{"formula": "In2GaBSb4", "sg": "Pm", "xc": "r²SCAN", "V/N [Å³ per atom]": 29.0}